First-principles data

| formula | symmetry | method | remark | mixing enthalpy with respect to R3 LiFeTi2O6 and R3 LiFeHf2O6 [meV atom⁻¹] |
|---|---|---|---|---|
| LiFeHfTiO6 | R3 | WC | doubtful: it includes the strain energy of another functional's geometry | -0.125 |